r2SCAN+rVV10 gives TiAsSe [Immm] a formation energy of -1.02 eV per atom.